Formula	Space group	Case	Method	Remark	Result
Ni2Al3	P-3m1, trigonal	cleavage on the (01-12) plane, Strukturbericht D5_13, fracture plane between atomic layers 1.83 Å apart, Ni+Al outermost on each half	r2SCAN	the indices depend on the axes' setting, which may be turned 180° about c from the usual one	cleavage stress σ at an opening of 1.4 Å (unrelaxed) 16.4 GPa; cleavage stress σ at an opening of 1.9 Å (unrelaxed) 8.47 GPa; cleavage stress σ at an opening of 2.6 Å (unrelaxed) 2.81 GPa; cleavage stress σ at an opening of 3.6 Å (unrelaxed) 0.66 GPa
gaseous AsH(vinyl)	-	name: hydrido(vinyl)arsenic	binary-encounter-Bethe (BEB) theory on G0W0 levels//ωB97X-D3(BJ)	this method missed its lab check	peak electron-impact TICS 9.93 Å²
reaction Hf(CH3)2Cp2(g) + 2 SiH2Cl2(g) → HfSi(s) + 2 CpH(g) + SiHCl3(g) + 1/2 C2H4(g) + CH4(g) + HCl(g)	-	-	r2SCAN+rVV10//rev-vdW-DF2	this method missed its lab check, putting depositions too far uphill	electronic reaction energy ΔE_r 1.48 eV; Δ_rG at 200 °C, p_i = 1 bar for every gas -0.05 eV; Δ_rG at 300 °C, p_i = 1 bar for every gas -0.38 eV; Δ_rG at 400 °C, p_i = 1 bar for every gas -0.69 eV
polar orthorhombic (Pca21) Hf0.25Zr0.75O2 with Ti on 3.12% of the cation sites	-	zero stress, one Zr24Hf7TiO64 special quasirandom structure (SQS)	LDA	not checked against measurements	unit-cell edge length a 5.200 Å; b-axis lattice constant 4.997 Å; c lattice parameter 5.015 Å